Compound, Space group, Functional, Net moment [μB/atom]
CdGaPS, R3m, r2SCAN, 0.00
Ba3Ir, Pnma, r2SCAN, 0.07
KTaWO6, Ima2, r2SCAN, 0.00
Sr6PbO8, Fm-3m, HSE06, 0.00
Ca5PN5, Pbcm, r2SCAN, 0.00
Ti2SiO6, P-31m, B3LYP, 0.00
rock-salt PaAs, -, r2SCAN, 0.00
SnWO4, Pnna, HSE06, 0.00
Mg8In, I4/mmm, r2SCAN, 0.00
KAgO, I4/mmm, r2SCAN, 0.00
Lu3P2Se, P-3m1, r2SCAN, 0.00
Pt3Bi2S2, I213, r2SCAN+rVV10, 0.00
Sr2NbO4, I4/mmm, r2SCAN, 0.00
CaGaN, P4/nmm, r2SCAN, 0.00
Sc3PdCu8, R-3m, r2SCAN, 0.00
CdAsP, I212121, HSEsol, 0.00